Calculated properties

| Compound | Space group | System | Theory | Remark | Transition-state solution energy of Ta, highest saddle, vs. elemental bulk Ta [eV] |
|---|---|---|---|---|---|
| HfB2 | No. 191 | interstitial Ta (Ta_i) diffusion | optB86b-vdW on r2SCAN geometries | not checked against measurements; may not be converged with the cell's size; a lower path may be missing | 15.98 |